Computed values

We ran PET-MAD-S 1.6 (machine-learned potential) on NiGe (P2₁3) (uniaxially strained by +2% along [111]) and found that its strain energy per atom is 1.329 meV per atom and its uniaxial tensile stress (negative in compression) is 1.675 GPa.
We ran SevenNet-l3i5 (machine-learned potential) on Sc₄C₃ (I-43d) (-0.8% (110) biaxial strain) and found that its strain energy per atom is 1.387 meV per atom and its ⟨σ∥⟩ (tension positive) is -2.073 GPa.
When Ag₂SnSe₃ (Cmc2₁) (-1.5% (001) biaxial strain) is calculated with PET-OMAD-S (machine-learned potential), the strain energy per atom is 2.443 meV per atom and the ⟨σ∥⟩ (tension positive) is -0.980 GPa.
We ran PBEsol on CdPb4Se5 (I4/mmm) (-1% biaxial strain in the (110) plane) and found that its strain energy per atom is 2.550 meV per atom and its ⟨σ∥⟩ (tension positive) is -1.541 GPa.